DFT results

Q: What does ωB97M-V/SMD//B3LYP-D4 with 12 explicit outer waters give for aqueous [Pt(C2H3N3)2(H2O)2]²⁺ (square planar, singlet, ligand bound by 2 ring N, protonated at ring N ×2; ligand, in any protonation state: 1,2,4-triazole) (remark: a structure keeps a stray imaginary mode)?
A: The total intrinsic atomic orbital charge on the outer waters is 0.47 e.

Task: estimate the ωB97M-V/SMD//B3LYP-D4 with 12 explicit outer waters result for the aqueous species Cu(C10H8N2)(H2O)4²⁺ (octahedral, doublet, ligand bound by 2 ring N; ligand, in any protonation state: 2,2′-bipyridine).
Answer: total intrinsic atomic orbital charge on the outer waters 0.36 e

Task: estimate the ωB97M-V/SMD//B3LYP-D4 with 12 explicit outer waters result for [Ce(C10H13N2O8)(H2O)2](aq) (dodecahedral, doublet, ligand bound by 2 amine N and 4 carboxyl O, protonated at carboxyl O; ligand, in any protonation state: ethylenediaminetetraacetate).
Answer: total intrinsic atomic orbital charge on the outer waters -0.12 e

Q: What does ωB97M-V/SMD//B3LYP-D4 with 12 explicit outer waters give for [Au(C2HO4)(H2O)](aq) (linear, singlet, ligand bound by 1 carboxyl O, protonated at carboxyl O; ligand, in any protonation state: oxalate)?
A: The total intrinsic atomic orbital charge on the outer waters is 0.13 e.